TiIr2NbO8 in Imm2; MACE-MPA-0 (machine-learned potential); volume: 11.4 Å³/atom
TaGe in P63/mmc; MACE-MPA-0 (machine-learned potential); volume: 21.8 Å³/atom
TiNb2CN2 in P3m1, +2.4% uniaxial strain along [11-20]; GGA-PBEsol; volume: 10.4 Å³/atom
ordered Hf0.5Ti0.5N in P4/mmm; LAK; volume: 10.9 Å³/atom